Simulation summary

r²SCAN with HSE06's shift predicts that a-Se-Ge-Si (39 at.% Ge and 17 at.% Si, balance Se) (remark: a learned potential made the glass) has a n at 1550 nm of 3.322.